According to DFT (r2SCAN), the (100) surface of CaRhSi in P4/nmm (4.1 Å film) has an E_surf of 1.2 J/m².

At the DFT (LDA) level, the (101) face of tetragonal V5Cr4Ni in P4/mmm, No. 123 (5.7 Å film) (remark: doubtful: it includes the strain energy of another functional's geometry) shows an E_surf of 3.6 J/m².

According to DFT-PBEsol, the (10-11) surface of Y4Ir2Pd in R-3m (8.2 Å film) has an E_surf of 1.4 J/m².

At the MEAM (force field) level, the (001) face of tetragonal WNi8 in I4/mmm, No. 139 (7.1 Å film) shows an E_surf of 2.0 J/m².

At the DFT (r2SCAN) level, the (100) face of monoclinic MgSn2 in C2/m, No. 12 (9.5 Å film) shows an E_surf of 0.4 J/m².

At the WC level, the (101) surface of Hf5Ru4In in P4/mmm (9.4 Å film) (remark: doubtful: it includes the strain energy of another functional's geometry) shows an E_surf of 2.7 J/m².

At the DFT (r2SCAN) level, the (001) face of tetragonal Pd2Te in I4/mmm, No. 139 (12.3 Å film) shows an E_surf of 1.1 J/m².

According to DFT (r2SCAN), the (10-10) surface of Sc3PdAl3Si2 in P-62m (17.1 Å film) has an E_surf of 1.4 J/m².

At the DFT (r2SCAN) level, the (110) face of tetragonal Rh4Pt5Zn in P4/mmm, No. 123 (5.8 Å film) shows an E_surf of 2.2 J/m².

According to HISS, the (100) face of tetragonal ScZrTe in P4/nmm, No. 129 (12.2 Å film) (remark: doubtful: it includes the strain energy of another functional's geometry) has an E_surf of 1.1 J/m².

According to DFT-PBEsol, the (100) face of orthorhombic AuSn in Pnma, No. 62 (8.7 Å film) has an E_surf of 0.8 J/m².

According to DFT (r2SCAN), the (110) face of monoclinic YAu8Al2 in C2/m, No. 12 (8.1 Å film) has an E_surf of 0.9 J/m².

At the AM05 level, the (10-10) face of trigonal PtCu4Ga in P-3m1, No. 164 (10.8 Å film) (remark: doubtful: it includes the strain energy of another functional's geometry) shows an E_surf of 1.7 J/m².

At the DFT (r2SCAN) level, the (110) surface of Lu2Ge2O7 in C2/m (16.1 Å film) shows an E_surf of 1.1 J/m².

At the PET-OMat-S+D3(BJ) (machine-learned potential) level, the (100) face of orthorhombic InGa4P4Sb in Imm2, No. 44 (7.9 Å film) shows an E_surf of 0.8 J/m².

At the DFT-PBEsol level, the (100) face of tetragonal Cu8Si in I4/mmm, No. 139 (15.0 Å film) shows an E_surf of 1.8 J/m².

At the SOGGA level, the (010) surface of TiCo in Pnma (12.2 Å film) (remark: doubtful: it includes the strain energy of another functional's geometry) shows an E_surf of 2.7 J/m².

At the hybrid DFT (HSE06) level, the (311) face of cubic Ir2Si in Fm-3m, No. 225 (11.8 Å film) (remark: doubtful: it includes the strain energy of another functional's geometry) shows an E_surf of 2.5 J/m².

According to DFT (LDA), the (010) face of orthorhombic Ti7Rh in Immm, No. 71 (11.2 Å film) (remark: doubtful: it includes the strain energy of another functional's geometry) has an E_surf of 2.2 J/m².

At the DFT (r2SCAN) level, the (10-10) face of hexagonal MgIn2 in P-62m, No. 189 (14.5 Å film) shows an E_surf of 0.5 J/m².

According to DFT-PBEsol, the (100) face of tetragonal MnAg3S4 in I-42m, No. 121 (5.6 Å film) has an E_surf of 0.5 J/m².

According to PBEsol+U, the (100) surface of CuSnSbSe3 in P21/m (8.1 Å film) (remark: doubtful: it includes the strain energy of another functional's geometry) has an E_surf of 0.3 J/m².

At the DFT (r2SCAN) level, the (11-20) face of hexagonal V4ZnAlC2 in P-6m2, No. 187 (7.2 Å film) shows an E_surf of 2.9 J/m².

According to hybrid DFT (HSE06), the (100) face of tetragonal FeCo5Zn2 in I4/mmm, No. 139 (7.9 Å film) (remark: doubtful: it includes the strain energy of another functional's geometry) has an E_surf of 1.7 J/m².